Simulation summary

compound  symmetry  method  result
Sc3Mn3Se8  R-3m  r²SCAN  electron effective mass 1.30 m₀
Ga8PdZr2  P4/mmm  r²SCAN  Im ε_inter at ħω = 0.5 eV 113; Im ε_inter at ħω = 0.75 eV 60; Im ε_inter at ħω = 1 eV 40; Im ε_inter at ħω = 1.25 eV 32; Im ε_inter at ħω = 1.5 eV 27; Im ε_inter at ħω = 2 eV 21